crystal; space group; method; result
PtGeS4; P2/m; r²SCAN+rVV10; "effective mass of electrons at an angle of 2° to the normal of the (100) plane 0.48 mₑ; electron m* (∥ b) 0.71 mₑ; electron effective mass at 2° from the c axis 0.86 mₑ"
KUNbO6; Pnma; r2SCAN meta-GGA; electron m* (∥ b) 7.4 mₑ
Sr5CaSe6; C2/m; r²SCAN+rVV10; "electron effective mass along an axis tilted 2 degrees from [101] 0.39 mₑ; conduction-band effective mass normal to that direction 0.40 mₑ"
Cd2O(OH)2; P-3m1; r²SCAN+rVV10; "effective mass of electrons in the (001) plane 0.23 mₑ; electron effective mass along c 0.38 mₑ"
rooseveltite (bismuth(III) arsenate); -; r2SCAN meta-GGA; "electron m* at 8° relative to the a axis 0.63 mₑ; electron m* (∥ b) 0.71 mₑ; electron effective mass at 8° from the normal to the ab plane 0.87 mₑ"
MgAl2Te2Se2; P1; r²SCAN+rVV10; "electron effective mass along an axis tilted 6 degrees from [1−10] 0.37 mₑ; electron effective mass along an axis tilted 3 degrees from [110] 0.38 mₑ; electron effective mass at 5° from the normal to the ab plane 0.78 mₑ"
Pr3SbO7; Cmcm; r2SCAN meta-GGA; "electron effective mass along the a axis 0.48 mₑ; electron m* (∥ b) 0.61 mₑ; electron effective mass along c 0.64 mₑ"
Mn2ZrWO8; Cmmm; r²SCAN+U; "electron effective mass along the a axis 0.50 mₑ; electron effective mass along c 3.2 mₑ; electron m* (∥ b) 24 mₑ"